Calculated properties

crystal & space group & functional & mean electronic relative permittivity & long-wavelength refractive index (mean over directions) \\
\hline
Cd$_{3}$MgS$_{3}$Se & #160 & r²SCAN+D3(BJ)-ATM & 5.148 & 2.269 \\